First-principles data

| compound | symmetry | expt. | theory | formation energy [eV/atom] |
|---|---|---|---|---|
| Sb3AsO6 | P21 | - | r²SCAN+rVV10 | -1.40 |
| half-Heusler ScPdBi | - | - | DFT-r2SCAN | -0.91 |
| CsRbHfCl6 | No. 216 | - | DFT-r2SCAN | -2.32 |
| Sr2PbO3 | No. 71 | - | r²SCAN+rVV10 | -2.41 |
| BiNbS2 | No. 194 | - | DFT-r2SCAN | -0.95 |
| NZP-type rubidium zirconium phosphate | - | - | DFT-r2SCAN | -2.97 |
| Sn3Se2I2 | R-3m | - | optB86b-vdW | -0.47 |
| TlNi2S3 | No. 63 | - | r²SCAN+rVV10 | -0.31 |
| yttrium oxytelluride | No. 139 | - | DFT-r2SCAN | -3.25 |
| FrAlSiO4 | No. 216 | - | DFT-HSE06 | -2.81 |
| BaCdSi | No. 194 | - | DFT-r2SCAN | -0.44 |
| TaWO5(ClO2) | No. 2 | - | r²SCAN+rVV10 | -1.95 |
| sodium tetrafluoroaluminate | No. 11 | - | DFT-r2SCAN | -3.58 |
| Li4UO5 | I4/m | formation enthalpy -2639.4 kJ/mol (298.15 K, solution calorimetry) | DFT-HSE06 | -2.65 |
| lead cyanamide | No. 12 | - | r²SCAN+rVV10 | 0.04 |
| TlAlO2 | No. 227 | - | DFT-HSE06 | -2.12 |